1. Na2BeI4 (space group Pnma): r2SCAN+rVV10 pressure coefficient of the mean refractive index 41.34 10⁻³ per GPa, highest photoelastic stress coefficient 14.8 per TPa, highest AO figure of merit for longitudinal acoustic waves 54.92 10⁻¹⁵ s³/kg, largest Brillouin scattering figure of merit n⁷p²/ρv 321.6 10⁻⁹ m² s/kg
2. Rb2GeTeSe2 (space group C2/m): r2SCAN+rVV10 pressure coefficient of the mean refractive index 72.54 10⁻³ per GPa, highest photoelastic stress coefficient 151.6 per TPa, highest AO figure of merit for longitudinal acoustic waves 488.96 10⁻¹⁵ s³/kg, largest Brillouin scattering figure of merit n⁷p²/ρv 1522.7 10⁻⁹ m² s/kg
3. AuKS5 (space group Ibam): r2SCAN+rVV10 pressure coefficient of the mean refractive index 72.78 10⁻³ per GPa, highest photoelastic stress coefficient 59.31 per TPa, highest AO figure of merit for longitudinal acoustic waves 181.6 10⁻¹⁵ s³/kg, largest Brillouin scattering figure of merit n⁷p²/ρv 2525.2 10⁻⁹ m² s/kg
4. HgGeF6 (space group R-3): r2SCAN pressure coefficient of the mean refractive index 13.07 10⁻³ per GPa, highest photoelastic stress coefficient 33.7 per TPa, highest AO figure of merit for longitudinal acoustic waves 13.15 10⁻¹⁵ s³/kg
5. Sr2AsCl (space group R-3m): r2SCAN+rVV10 pressure coefficient of the mean refractive index 27.77 10⁻³ per GPa, highest photoelastic stress coefficient 20.24 per TPa, highest AO figure of merit for longitudinal acoustic waves 58.1 10⁻¹⁵ s³/kg
6. Cs3BP2 (space group C2/c): r2SCAN+rVV10 pressure coefficient of the mean refractive index 40.73 10⁻³ per GPa, highest photoelastic stress coefficient 32.78 per TPa, highest AO figure of merit for longitudinal acoustic waves 72 10⁻¹⁵ s³/kg, largest Brillouin scattering figure of merit n⁷p²/ρv 1182.2 10⁻⁹ m² s/kg
7. CuLuS2 (space group P3m1): r2SCAN pressure coefficient of the mean refractive index 12.54 10⁻³ per GPa, highest photoelastic stress coefficient 27 per TPa, highest AO figure of merit for longitudinal acoustic waves 17.07 10⁻¹⁵ s³/kg
8. chalcopyrite InLiTe2 (space group I-42d): r2SCAN+rVV10 pressure coefficient of the mean refractive index 17.33 10⁻³ per GPa, highest photoelastic stress coefficient 39.6 per TPa, highest AO figure of merit for longitudinal acoustic waves 26.41 10⁻¹⁵ s³/kg, largest Brillouin scattering figure of merit n⁷p²/ρv 500 10⁻⁹ m² s/kg
9. Na3SbSe3 (space group P213): r2SCAN+rVV10 pressure coefficient of the mean refractive index 66.31 10⁻³ per GPa, highest photoelastic stress coefficient 27.86 per TPa, highest AO figure of merit for longitudinal acoustic waves 124.71 10⁻¹⁵ s³/kg, largest Brillouin scattering figure of merit n⁷p²/ρv 1949 10⁻⁹ m² s/kg
10. Be4Na7KI16 (space group Pm): r2SCAN+rVV10 pressure coefficient of the mean refractive index 43.96 10⁻³ per GPa, highest photoelastic stress coefficient 20 per TPa, highest AO figure of merit for longitudinal acoustic waves 68.49 10⁻¹⁵ s³/kg, largest Brillouin scattering figure of merit n⁷p²/ρv 337.1 10⁻⁹ m² s/kg
11. Pb2Rb2O3 (space group I2_13): r2SCAN+rVV10 pressure coefficient of the mean refractive index 32.54 10⁻³ per GPa, highest photoelastic stress coefficient 49.2 per TPa, highest AO figure of merit for longitudinal acoustic waves 79.86 10⁻¹⁵ s³/kg, largest Brillouin scattering figure of merit n⁷p²/ρv 713.8 10⁻⁹ m² s/kg
12. SnCaF6 (space group R-3): r2SCAN+rVV10 pressure coefficient of the mean refractive index 23.94 10⁻³ per GPa, highest photoelastic stress coefficient 11.46 per TPa, highest AO figure of merit for longitudinal acoustic waves 11.8 10⁻¹⁵ s³/kg, largest Brillouin scattering figure of merit n⁷p²/ρv 103.7 10⁻⁹ m² s/kg
13. AlKTe2 (space group I4/mcm): r2SCAN+rVV10 pressure coefficient of the mean refractive index 46.09 10⁻³ per GPa, highest photoelastic stress coefficient 32.11 per TPa, highest AO figure of merit for longitudinal acoustic waves 69.63 10⁻¹⁵ s³/kg, largest Brillouin scattering figure of merit n⁷p²/ρv 1366 10⁻⁹ m² s/kg
14. perovskite ZrLaO2N: r2SCAN+rVV10 pressure coefficient of the mean refractive index 0.77 10⁻³ per GPa, highest photoelastic stress coefficient 3.8 per TPa, highest AO figure of merit for longitudinal acoustic waves 0.47 10⁻¹⁵ s³/kg, largest Brillouin scattering figure of merit n⁷p²/ρv 75.4 10⁻⁹ m² s/kg
15. In2HgS4 thiospinel: r2SCAN pressure coefficient of the mean refractive index -16.15 10⁻³ per GPa, highest photoelastic stress coefficient 39.14 per TPa, highest AO figure of merit for longitudinal acoustic waves 35.23 10⁻¹⁵ s³/kg, largest Brillouin scattering figure of merit n⁷p²/ρv 483.3 10⁻⁹ m² s/kg
16. NaKSb2S4 (space group C2): r2SCAN+rVV10 pressure coefficient of the mean refractive index 75.02 10⁻³ per GPa, highest photoelastic stress coefficient 129.5 per TPa, highest AO figure of merit for longitudinal acoustic waves 305.61 10⁻¹⁵ s³/kg, largest Brillouin scattering figure of merit n⁷p²/ρv 6236.3 10⁻⁹ m² s/kg
17. K3OI (space group Pm-3m): r2SCAN+rVV10 pressure coefficient of the mean refractive index 6.01 10⁻³ per GPa, highest photoelastic stress coefficient 3.2 per TPa, highest AO figure of merit for longitudinal acoustic waves 0.81 10⁻¹⁵ s³/kg, largest Brillouin scattering figure of merit n⁷p²/ρv 20.6 10⁻⁹ m² s/kg
18. Ra2SbI (space group R-3m): r2SCAN+rVV10 pressure coefficient of the mean refractive index 48.92 10⁻³ per GPa, highest photoelastic stress coefficient 30.38 per TPa, highest AO figure of merit for longitudinal acoustic waves 138.4 10⁻¹⁵ s³/kg, largest Brillouin scattering figure of merit n⁷p²/ρv 1140.9 10⁻⁹ m² s/kg
19. PdK2Br4 (space group P4/mmm): r2SCAN pressure coefficient of the mean refractive index 53.41 10⁻³ per GPa, highest photoelastic stress coefficient 28.86 per TPa, highest AO figure of merit for longitudinal acoustic waves 79.2 10⁻¹⁵ s³/kg
20. CaGeP2S6 (space group Pc): r2SCAN+rVV10 pressure coefficient of the mean refractive index 68.39 10⁻³ per GPa, highest photoelastic stress coefficient 33.99 per TPa, highest AO figure of merit for longitudinal acoustic waves 168 10⁻¹⁵ s³/kg, largest Brillouin scattering figure of merit n⁷p²/ρv 3450 10⁻⁹ m² s/kg
21. CsH (space group Pm-3m): r2SCAN+rVV10 pressure coefficient of the mean refractive index 34.60 10⁻³ per GPa, highest photoelastic stress coefficient 6.7 per TPa, highest AO figure of merit for longitudinal acoustic waves 20.87 10⁻¹⁵ s³/kg, largest Brillouin scattering figure of merit n⁷p²/ρv 276.6 10⁻⁹ m² s/kg
22. Ag3K3P2 (space group R-3m): r2SCAN+rVV10 pressure coefficient of the mean refractive index 43.29 10⁻³ per GPa, highest photoelastic stress coefficient 78.2 per TPa, highest AO figure of merit for longitudinal acoustic waves 156.9 10⁻¹⁵ s³/kg, largest Brillouin scattering figure of merit n⁷p²/ρv 1530.3 10⁻⁹ m² s/kg
23. RbAuI2 (space group C2/m): r2SCAN+rVV10 pressure coefficient of the mean refractive index 130.45 10⁻³ per GPa, highest photoelastic stress coefficient 104.2 per TPa, largest Brillouin scattering figure of merit n⁷p²/ρv 1535.9 10⁻⁹ m² s/kg
24. BaAu2(SO4)4 (space group I422): r2SCAN+rVV10 pressure coefficient of the mean refractive index 18.74 10⁻³ per GPa, highest photoelastic stress coefficient 16.9 per TPa, highest AO figure of merit for longitudinal acoustic waves 16.66 10⁻¹⁵ s³/kg, largest Brillouin scattering figure of merit n⁷p²/ρv 289.7 10⁻⁹ m² s/kg